Calculations on Sn incorporated in Si(001) under F exposure with Δμ(F) = −0.23 eV with r2SCAN meta-GGA yield a chemical potential for surface clearing of -0.673 eV, an average surface stress of 0.299 N/m, an absolute chemical potential offset from the nearest phase boundary of 0.062 eV and an energy change upon segregation ΔE_seg of -0.0849 eV.